[r2SCAN+rVV10] methylated amorphous SiO2 (a model of SiOCH), with 2.8 Si-CH3 and 1.4 OH per nm², carrying the product of O-H* + Ru(dmbd)(CO)3 → O-Ru(CO)3(dmbd·H)*, H2 adsorbed, 1.45 nm² cell (remark: not checked against measurements; one patch of a glass that a learned potential made; the slab may have a lower form): molecular adsorption energy (negative if bound) = -0.07 eV